compound  symmetry  theory  remark  magnetic moment [μB per atom]
tetragonal CaBiFeO4  I4mm  r2SCAN+U  -  0.00
Sr7Cu4Tc6O21  C2/m  r2SCAN+U  -  0.00
cubic CuCrO3  Im-3  r2SCAN+U  the magnetic order is undecided  0.00
NaBa2Fe3O7  P-421m  r2SCAN+U  -  0.00
tetragonal Mg2Ta7V2Be32C26  P4/mmm  PBEsol  -  0.00
monoclinic Ag3Sn6As  P21/m  r2SCAN  -  0.00
tetragonal Li2Pd5Te  I4/mmm  r2SCAN  -  0.00
tetragonal Ti5Fe2C5Sb  P4/mmm  PBEsol  -  0.00
Tc3MnRu3B3  P63mc  PBEsol  -  0.00
Sr2YMnO5  P21/m  r2SCAN+U  -  0.00
Th3N4  I-43d  r2SCAN  -  0.00
TaMoCrC  P4/nmm  r2SCAN  -  0.00